- Ga₂AlP₂Sb in I-4m2, No. 119: PBEsol speed of sound (shear waves, polycrystal) 3.107 km/s, θD from elastic constants 362.8 K
- SrLuAgSe₃ in Cmcm, No. 63: r2SCAN speed of sound (shear waves, polycrystal) 1.665 km/s, θD from elastic constants 189.8 K
- Zn₄SSe₂Te in Amm2, No. 38: BEEF-vdW speed of sound (shear waves, polycrystal) 2.297 km/s, θD from elastic constants 262.1 K
- K₄BaSnSe₂Te₂ in Pm, No. 6: PBEsol speed of sound (shear waves, polycrystal) 1.224 km/s, θD from elastic constants 116.1 K